DFT results

Q: What does PBEsol, with the gap widened to HSE06's give for LiAlSi3C4 [Pmn2_1, orthorhombic] (carriers: holes)?
A: The ion-clamped dielectric constant (Eg increased to the HSE06 value) is 6.6 and the static dielectric constant with the band gap corrected to the HSE06 value is 11.4.

Q: What does PBEsol, with the gap widened to HSE06's give for AgAl3Sb2Te2 [P-4m2, tetragonal] (carriers: holes)?
A: The ion-clamped dielectric constant (Eg increased to the HSE06 value) is 8.7 and the static dielectric constant with the band gap corrected to the HSE06 value is 10.3.

Q: What does PBEsol, with the gap widened to HSE06's give for AgMgBeAlTe4 [I-4, tetragonal] (carriers: holes)?
A: The ion-clamped dielectric constant (Eg increased to the HSE06 value) is 6.7 and the static dielectric constant with the band gap corrected to the HSE06 value is 8.8.

Q: What does PBEsol, with the gap widened to HSE06's give for Tm3Ag3Sb4 [I-43d, cubic] (carriers: holes) (remark: 4f levels left out)?
A: The ion-clamped dielectric constant (Eg increased to the HSE06 value) is 22.3 and the static dielectric constant with the band gap corrected to the HSE06 value is 33.5.

Task: estimate the PBEsol, with the gap widened to HSE06's result for ordered In0.25Al0.75Sb [P-43m, cubic].
Answer: ion-clamped dielectric constant (Eg increased to the HSE06 value) 11.0 and static dielectric constant with the band gap corrected to the HSE06 value 12.5

Q: What does PBEsol, with the gap widened to HSE06's give for SiC [P-3m1, trigonal] (carriers: holes)?
A: The ion-clamped dielectric constant (Eg increased to the HSE06 value) is 6.9 and the static dielectric constant with the band gap corrected to the HSE06 value is 9.5.

Q: What does PBEsol, with the gap widened to HSE06's give for zincblende GaAs [F-43m, cubic] (carriers: both)?
A: The ion-clamped dielectric constant (Eg increased to the HSE06 value) is 11.5 and the static dielectric constant with the band gap corrected to the HSE06 value is 13.5.

Task: estimate the PBEsol, with the gap widened to HSE06's result for NaHoS2 [R-3m, rhombohedral] (carriers: electrons) (remark: 4f levels left out).
Answer: ion-clamped dielectric constant (Eg increased to the HSE06 value) 4.8 and static dielectric constant with the band gap corrected to the HSE06 value 14.2

Q: What does PBEsol, with the gap widened to HSE06's give for BeGeN2 [P-4m2, tetragonal] (carriers: holes)?
A: The ion-clamped dielectric constant (Eg increased to the HSE06 value) is 4.8 and the static dielectric constant with the band gap corrected to the HSE06 value is 9.2.

Q: What does PBEsol, with the gap widened to HSE06's give for Mo2SeS3 [P3m1]?
A: The ion-clamped dielectric constant (Eg increased to the HSE06 value) is 11.9 and the static dielectric constant with the band gap corrected to the HSE06 value is 12.2.

Q: What does PBEsol, with the gap widened to HSE06's give for chalcopyrite CuGaS2 [I-42d] (carriers: both)?
A: The ion-clamped dielectric constant (Eg increased to the HSE06 value) is 6.8 and the static dielectric constant with the band gap corrected to the HSE06 value is 9.2.

Q: What does PBEsol, with the gap widened to HSE06's give for Rb2Sn2O3 [Pmmn]?
A: The ion-clamped dielectric constant (Eg increased to the HSE06 value) is 4.2 and the static dielectric constant with the band gap corrected to the HSE06 value is 10.2.